Simulation summary

Within PBEsol, NaLi2LaP2 in P-3m1 is found to have a hole effective mass (harmonic mean over directions) of 0.485 m₀, an isotropic shear modulus μ (Hill approximation) of 44.89 GPa, a modulus of elasticity (Hill average) of 105.3 GPa, an elastic stiffness coefficient c11 of 125.0 GPa and an elastic stiffness coefficient c12 of 26.40 GPa.
Within PBEsol+D3, RbK4CuSb2 in R-3m is found to have a hole effective mass (harmonic mean over directions) of 0.818 m₀.
Within r²SCAN, MgCdZn2Te4 in P-4m2 is found to have a hole effective mass (harmonic mean over directions) of 0.294 m₀.
Ca2Sb2O7 in C2/m was studied in TASK (remark: doubtful), where its hole effective mass (harmonic mean over directions) equals 2.536 m₀.
InGa3AlN5 in R3m was studied in rev-vdW-DF2, where its hole effective mass (harmonic mean over directions) equals 0.495 m₀.
Within r²SCAN, CdSn2ZnO4 in Pm is found to have a hole effective mass (harmonic mean over directions) of 0.689 m₀.
Within PBEsol, NaIBr6 in R-3 (remark: doubtful) is found to have a hole effective mass (harmonic mean over directions) of 2.293 m₀.
Within PBEsol, K2CdSnS3Se in Cm (remark: doubtful) is found to have a hole effective mass (harmonic mean over directions) of 1.563 m₀.
Within PBEsol+D3(BJ), BaCaOS in P63mc (remark: doubtful) is found to have a hole effective mass (harmonic mean over directions) of 2.683 m₀.
CaTaNO2 in P4mm was studied in PBEsol (remark: doubtful), where its hole effective mass (harmonic mean over directions) equals 0.592 m₀.
Within GAM, MgBe7S5Se3 in P3m1 is found to have a hole effective mass (harmonic mean over directions) of 0.566 m₀.
CaZnP in C2/m was studied in r²SCAN (remark: doubtful: two programs disagree under PBEsol), where its hole effective mass (harmonic mean over directions) equals 0.879 m₀.